Computed values

At the PBEsol on HSE06 geometries level, the La_Hf-V_O complex in HZO (HfZrO₄) [Pc] (polar orthorhombic phase, Hf and Zr in alternate (001) planes, charge +2, spin 1/2, on the O site with 2 Hf and 1 Zr at a mean 2.11 Å, about C1 symmetry, nucleus: Hf with 7 O at 2.09 to 2.20 Å, 2.14 Å from the atom with the most spin) (remark: the defect's images may have set the spin's place) shows a Voronoi spin population of the atom of -0.007 electrons. At the r2SCAN on HSE06 geometries level, F on O's site next to N on O's site in HfO2 [Pca21] (charge -1, spin 1/2, on the O site with 3 Hf at a mean 2.10 Å and the O site with 4 Hf at a mean 2.18 Å, about C1 symmetry, nucleus: Hf with 7 O at 2.04 to 2.24 Å, 3.37 Å from the atom with the most spin) (remark: this charge is never the stable one; the electron may be partly the host's own) shows a Voronoi spin population of the atom of 0.022 electrons.